{"compound": "pentatitanium trisilicide (Ti5Si3)", "space_group": "P6_3/mcm", "system": "Ti-site Na (NaTi), the lowest of the inequivalent sites", "method": "r2SCAN meta-GGA", "magnetic moment on the Na atom [Bohr magnetons]": 0.0, "trace of the relaxation volume tensor [Å^3]": 6.9, "closest Na-Si contact [angstrom]": 2.62, "closest Na-Ti contact [angstrom]": 3.11}